{"formula": "baddeleyite-type HfO2", "case": "point defect V_O, on the O site with 3 Hf neighbours at a mean 2.08 Å, net spin 1 μB at charge +1 and 0 μB at charge 0, in a metastable form at charge 0", "xc": "HISS", "remark": "the host also self-traps holes; such values missed their lab check", "0 K emission peak width (FWHM) for capture of a VBM hole by the 0 charge state [eV]": 0.50}